DFT results

According to MACE-MPA-0 (machine-learned potential), orthorhombic YLiSSe (space group No. 35) has a bulk modulus K of 55 GPa.
At the DFT (PBEsol) level, cubic NbCd<sub>3</sub> (space group No. 221) shows a bulk modulus K of 113 GPa.
According to PET-OMat-S (machine-learned potential), MgHgSn2As4 (space group I-4) has a bulk modulus K of 45 GPa.
At the EAM (force field) level, tetragonal Ti<sub>2</sub>NiPd (space group No. 99) (remark: doubtful: it relaxed to a cell whose proportions differ from the given one's by over 8%) shows a bulk modulus K of 125 GPa.
According to HISS, cubic V<sub>6</sub>RhGa (space group No. 200) has a bulk modulus K of 228 GPa.
According to DFT (PBEsol), hexagonal Nb<sub>4</sub>Cu<sub>3</sub> (space group No. 191) has a bulk modulus K of 188 GPa.
At the PET-OMAD-S (machine-learned potential) level, hexagonal WPtCu (space group No. 187) shows a bulk modulus K of 261 GPa.
At the PET-OMAD-S+D3(BJ) (machine-learned potential) level, tetragonal Mg<sub>2</sub>GeSiN<sub>4</sub> (space group No. 82) shows a bulk modulus K of 169 GPa.
At the DFT (PBEsol) level, orthorhombic Ca<sub>2</sub>MgTe<sub>2</sub>S (space group No. 71) shows a bulk modulus K of 47 GPa.
At the PET-MAD-S 1.6 (machine-learned potential) level, cubic Cu<sub>6</sub>Al<sub>2</sub>B (space group No. 225) shows a bulk modulus K of 139 GPa.
According to DFT (PBEsol), LaAlSe2 (space group Pmn21) has a bulk modulus K of 63 GPa.
At the DFT (PBEsol) level, monoclinic Lu<sub>4</sub>S<sub>2</sub>TeSeH<sub>4</sub> (space group No. 12) shows a bulk modulus K of 94 GPa.
At the MACE-MPA-0 (machine-learned potential) level, tetragonal SrHg<sub>2</sub>Mg<sub>2</sub> (space group No. 139) shows a bulk modulus K of 32 GPa.
According to DFT (PBEsol), CHf3MoN3 (space group Pm-3m, No. 221) has a bulk modulus K of 285 GPa.
At the PET-OMat-S (machine-learned potential) level, orthorhombic BaSrCo<sub>2</sub>Ga<sub>2</sub>Sn<sub>4</sub> (space group No. 38) shows a bulk modulus K of 57 GPa.
At the DFT (PBEsol) level, orthorhombic W<sub>8</sub>Al<sub>3</sub>Ga (space group No. 71) shows a bulk modulus K of 229 GPa.
According to MACE-MPA-0 (machine-learned potential), orthorhombic CdSiPSb (space group No. 24) has a bulk modulus K of 55 GPa.
According to DFT (PBEsol), tetragonal AgCuIn<sub>2</sub>Te<sub>4</sub> (space group No. 121) has a bulk modulus K of 48 GPa.
According to MACE-MPA-0 (machine-learned potential), Nb4ZnC2P (space group P-6m2) has a bulk modulus K of 178 GPa.
At the DFT (PBEsol) level, hexagonal TiPtSi (space group No. 189) shows a bulk modulus K of 205 GPa.
According to DFT-LDA, tetragonal B<sub>2</sub>CS (space group No. 122) has a bulk modulus K of 233 GPa.
According to DFT (PBEsol), Ge2Si3C2 (space group R3m) has a bulk modulus K of 110 GPa.
At the DFT (PBEsol) level, hexagonal AgCuAl (space group No. 187) shows a bulk modulus K of 124 GPa.
According to MACE-MPA-0 (machine-learned potential), orthorhombic Ba<sub>2</sub>ScAlO<sub>5</sub> (space group No. 74) has a bulk modulus K of 106 GPa.